Simulation summary

Task: estimate the PBE0-D3(BJ)/SMD//B3LYP-D4 result for the aqueous cleavage of the In-O bond of In(OH)2(H2O)-OZn(OH)(H2O)2 (a cluster model of an oxide of In, Ga, Zn or Sn, such as IGZO or ITO) by water (3 further explicit waters, in pure water, hydrolysis) (remark: this method missed its lab check; includes the metal's uptake of water; the metal may hold too few waters; forms with a further bridge, which can be much lower, were left out).
Answer: G(reactant complex) − G(separated reactants) at 25 °C -13.6 kJ mol⁻¹, ΔG(separated reactants → TS) at 25 °C for In–O rupture 25.2 kJ mol⁻¹ and Gibbs free energy change from the separated reactants to the product complex at 25 °C 0.7 kJ mol⁻¹

Task: estimate the ωB97M-V/C-PCM//B3LYP-D4 result for H3PO4-mediated Y–O bond scission in the Y2O3 model cluster Y(OH)F(H2O)-OY(OH)2(H2O) in water (3 further explicit waters, etchant at 1 mol/L, a path on which the metal first binds the new group) (remark: this method missed its lab check; includes the metal's uptake of water; the metal may hold too few waters; forms with a further bridge, which can be much lower, were left out).
Answer: G(reactant complex) − G(separated reactants) at 25 °C -128.5 kJ mol⁻¹, ΔG‡(TS1) vs. separated reactants (Y–O formation, 25 °C) -114.2 kJ mol⁻¹, Gibbs free energy of the first intermediate (bond intact, new non-water ligand on the metal) relative to the separated reactants at 25 °C -177.5 kJ mol⁻¹, free energy of the second transition state (formation of the Y–O bond) relative to the isolated reactants at 25 °C -175.3 kJ mol⁻¹, Gibbs energy of the 2nd intermediate with respect to the infinitely separated reactants at 25 °C (bond retained, new group other than water coordinated to the metal) -183.5 kJ mol⁻¹ and free energy of intermediate 3 with respect to the isolated reactants at 25 °C (bond not yet cleaved, metal bearing a new group other than water) -169.1 kJ mol⁻¹

Task: estimate the ωB97M-V/SMD//B3LYP-D4 result for the aqueous cleavage of the Si-O bond of Si(OH)2-O in the ring Si(OH)2O(SiH2O)3 (a cluster model of SiO2) by OH⁻ (3 further explicit waters, etchant at 1 mol/L, associative path) (remark: this method missed its lab check).
Answer: G(reactant complex) − G(separated reactants) at 25 °C -23.1 kJ mol⁻¹, relative Gibbs energy of TS1 (Si-O bond forming and H transfer, 25 °C, separated reactants taken as zero) 42.3 kJ mol⁻¹, ΔG_IM relative to the sum of the isolated reactants (adduct intermediate, T = 25 °C) 4.3 kJ mol⁻¹, Gibbs free energy of TS2 (Si–O bond cleavage) relative to the separated reactants at 25 °C 25.0 kJ mol⁻¹ and Gibbs free energy change from the separated reactants to the product complex at 25 °C -13.3 kJ mol⁻¹

Q: What does r2SCAN-D4/SMD//B3LYP-D4 give for the aqueous cleavage of the Si-O bond of SiF3-OPO(OH)2 (a cluster model of phosphosilicate glass) by water (helped by H3PO4) (3 further explicit waters, etchant at 1 mol/L, associative path) (remark: this method missed its lab check)?
A: The G(reactant complex) − G(separated reactants) at 25 °C is -13.8 kJ mol⁻¹, the ΔG‡(TS1) vs. separated reactants (Si–O formation, 25 °C) is -9.8 kJ mol⁻¹, the relative Gibbs energy of intermediate 1 (adduct, 25 °C, separated reactants = 0) is -25.1 kJ mol⁻¹, the TS2 free energy referenced to the free reactants (H-transfer step, T = 25 °C) is -17.1 kJ mol⁻¹, the G(INT2, adduct) − G(separated reactants) at 25 °C is -41.1 kJ mol⁻¹ and the Gibbs free energy change from the isolated reactants to transition state 3 (silicon–oxygen bond scission) at 25 °C is -19.5 kJ mol⁻¹.